{"formula": "rhombohedral CrCl3", "case": "freestanding sheet, N = 2 layers", "xc": "r2SCAN+rVV10", "magnetization M [μB/atom]": 0.8}
{"formula": "MnNi3Ga2 intermetallic", "sg": "P-3m1", "xc": "vdW-DF2", "magnetization M [μB/atom]": 0.6}
{"formula": "cerium yttrium sulfide CeY3S6", "sg": "P21/m", "xc": "DFT-PBEsol", "magnetization M [μB/atom]": 0.1}
{"formula": "Ru5Co intermetallic", "sg": "R32", "case": "(10-10) surface, 4.0 Å thick", "xc": "DFT-r2SCAN", "magnetization M [μB/atom]": 0.7}
{"formula": "La3Mn4Sn4", "sg": "Immm", "xc": "HSEsol", "remark": "not the ground state", "magnetization M [μB/atom]": 1.6}
{"formula": "FeRhCo2", "sg": "I-4m2", "case": "(100) surface, 7.2 Å film", "xc": "DFT-HSE06", "magnetization M [μB/atom]": 2.0}
{"formula": "CoRhNi6Cu6 intermetallic", "sg": "Pm", "xc": "DFT-r2SCAN", "magnetization M [μB/atom]": 0.5}
{"formula": "BaMnFeAs2", "sg": "I-4m2", "xc": "r2SCAN+rVV10", "magnetization M [μB/atom]": 1.5}
{"formula": "RhPtNi2", "sg": "I-4m2", "xc": "TASK", "magnetization M [μB/atom]": 0.8}
{"formula": "iron aluminum germanide Fe3Al2Ge", "sg": "P63/mmc", "xc": "DFT-PBEsol", "magnetization M [μB/atom]": 0.7}
{"formula": "Rh6NiAl5 intermetallic", "sg": "Cmmm", "xc": "DFT (LDA)", "magnetization M [μB/atom]": 0.1}
{"formula": "B2 USb", "xc": "DFT-HSE06", "magnetization M [μB/atom]": 1.5}
{"formula": "potassium copper oxide K2CuO2", "case": "(110) thin film, ~11 Å thick, indexed on the ordered crystal's axes", "xc": "SCAN+rVV10", "magnetization M [μB/atom]": 0.2}
{"formula": "erbium tin germanide ErSnGe", "sg": "Cmcm", "case": "(0 0 1) surface, 4.0 Å thick", "xc": "DFT-r2SCAN", "magnetization M [μB/atom]": 0.9}
{"formula": "cobalt boride Co3B", "sg": "Pnma", "measured": "saturation moment per atom 0.84 μB (Fe3C type, bulk magnetic measurements)", "xc": "SCAN+rVV10", "magnetization M [μB/atom]": 1.0}
{"formula": "FeCoZn intermetallic", "case": "(110) thin film, film thickness ~10 Å", "xc": "DFT-PBEsol", "magnetization M [μB/atom]": 1.3}